First-principles data

Calculations on the reaction O-H* + GeH4 → O-GeH3* + H2 on amorphous SiO$_{2}$ with 4.1 OH/nm² (1.45 nm² cell, gas at 10 Pa) with transition-state theory on optB88-vdW//r2SCAN+rVV10 (remark: not checked against measurements; one patch of a glass that a learned potential made; the slab has a lower form) yield a lg(k$_{des}$/s⁻¹) for gaseous product desorption, T = 250 °C of 12.8. Calculations on the reaction C4H12NOSi* + H* → C4H13NOSi at a full inhibitor layer of bis(dimethylamino)dimethylsilane (bound by SiMe2(NMe2)2 + H* → SiC4H12N* + C2H7N; 1.7 per nm²) on amorphous HfO$_{2}$ with 6.7 OH/nm² (1.19 nm² cell) with transition-state theory on r2SCAN+rVV10 (remark: this method missed its lab check on layers' densities and losses; one patch of a glass that a learned potential made) yield a lg(k$_{des}$/s⁻¹) for gaseous product desorption, T = 250 °C of 5.0. With transition-state theory on r2SCAN+rVV10, we obtain for the reaction C4H12NOSi* + H2 → C4H13NOSi + H* at a full inhibitor layer of bis(dimethylamino)dimethylsilane (bound by SiMe2(NMe2)2 + H* → SiC4H12N* + C2H7N; 2.0 per nm²) on amorphous TiO$_{2}$ with 4.1 OH/nm² (1.46 nm² cell, gas at 10 Pa) (remark: this method missed its lab check on layers' densities and losses; one patch of a glass that a learned potential made) a lg(k$_{des}$/s⁻¹) for gaseous product desorption, T = 250 °C of 9.7 and a log10 of the fraction of impinging molecules that react at 250 °C of -20.8. With transition-state theory on optB88-vdW//r2SCAN+rVV10, we obtain for the reaction [C6H5S]* + MoCl5 → Cl* + [C6H5S]MoCl4 at a full inhibitor layer of benzenethiol (bound by PhSH + NH2* → C6H5S* + NH3; 3.4 per nm²) on amorphous Si$_{3}$N$_{4}$ with 4.3×10¹⁴ cm⁻² NH$_{2}$ and 4.3×10¹⁴ cm⁻² NH (1.16 nm² cell, gas at 10 Pa) (remark: not checked against measurements; its edge-sharing tetrahedra may be unusually reactive; one patch of a glass that a learned potential made; the slab has a lower form; with estimated vibrations) a lg(k$_{des}$/s⁻¹) for gaseous product desorption, T = 400 °C of 11.7. Calculations on the reaction [CHO2]* + Mo(CO)6 → [CHO2]Mo(CO)5* + CO at a full inhibitor layer of HCOOH (bound by HCOOH → CHO2* + ½ H2; 7.2 per nm²), less one molecule per cell, on bare Mo(110) (1.54 nm² cell, gas at 10 Pa) with transition-state theory on r2SCAN+rVV10 (remark: not checked against measurements; with estimated vibrations) yield a lg(k$_{des}$/s⁻¹) for gaseous product desorption, T = 250 °C of 1.6 and a log10 of the fraction of impinging molecules that react at 250 °C of -12.9. Calculations on the reaction C4H9S* → C4H8 + S* + H* at a full inhibitor layer of butanethiol (bound by BuSH + OH* → C4H9S* + H2O; 3.1 per nm²) on amorphous Ta$_{2}$O$_{5}$ with 4.7 OH/nm² (1.27 nm² cell) with transition-state theory on r2SCAN+rVV10 (remark: this method missed its lab check on layers' densities and losses; one patch of a glass that a learned potential made; the slab has a lower form) yield a lg(k$_{des}$/s⁻¹) for gaseous product desorption, T = 250 °C of 12.4. Calculations on the reaction Ge-H* + SiH4 → Ge-SiH3* + H2 on H-terminated Ge(100)-(2×1), one H per surface dimer atom (1.28 nm² cell, gas at 10 Pa) with transition-state theory on rev-vdW-DF2//r2SCAN+rVV10 (remark: not checked against measurements; other bonds change too) yield a lg(k$_{des}$/s⁻¹) for gaseous product desorption, T = 250 °C of 12.2. With transition-state theory on r2SCAN+rVV10, we obtain for the reaction C5H7O2* + H2O → Hacac + OH* at a full inhibitor layer of acetylacetone (enol) (bound by Hacac → C5H7O2* + ½ H2; 2.7 per nm²) on bare W(110) slab (1.48 nm² cell, gas at 10 Pa) (remark: this method missed its lab check on layers' densities and losses) a lg(k$_{des}$/s⁻¹) for gaseous product desorption, T = 250 °C of -1.8 and a log10 of the fraction of impinging molecules that react at 250 °C of -19.8. Calculations on the reaction C4H9S* → C4H8 + SH* at a full inhibitor layer of butanethiol (bound by BuSH → C4H9S* + ½ H2; 5.7 per nm²) on bare Ru(0001) slab (1.57 nm² cell) with transition-state theory on optB88-vdW//r2SCAN+rVV10 (remark: r2SCAN+rVV10 missed its lab check on layers' densities and losses; the product isn't quite the equation's; with estimated vibrations) yield a lg(k$_{des}$/s⁻¹) for gaseous product desorption, T = 250 °C of 10.9. Calculations on the reaction 2 CH3S* → (CH3S)2 at a full inhibitor layer of methanethiol (bound by MeSH → CH3S* + ½ H2; 6.1 per nm²) on bare Cu(111) slab (1.48 nm² cell) with transition-state theory on r2SCAN+rVV10 (remark: this method missed its lab check on layers' densities and losses; with estimated vibrations) yield a lg(k$_{des}$/s⁻¹) for gaseous product desorption, T = 250 °C of 8.5. Calculations on the reaction OH* + BuSH → SBu* + H2O (BuSH = butanethiol) on TiN(111) terminated by a full O overlayer where the next N plane would sit, with one H per three O (0.93 nm² cell, gas at 10 Pa) with transition-state theory on rev-vdW-DF2//r2SCAN+rVV10 (remark: not checked against measurements) yield a lg(k$_{des}$/s⁻¹) for gaseous product desorption, T = 250 °C of 12.9. With transition-state theory on r2SCAN+rVV10, we obtain for the reaction C2F3O2* + H* → CF3COOH at a full inhibitor layer of CF3COOH (bound by CF3COOH + OH* → C2O2F3* + H2O; 3.6 per nm²) on amorphous Al$_{2}$O$_{3}$ with 7.2 OH/nm² (1.11 nm² cell) (remark: this method missed its lab check on layers' densities and losses; one patch of a glass that a learned potential made; the slab has a lower form) a lg(k$_{des}$/s⁻¹) for gaseous product desorption, T = 250 °C of 9.4.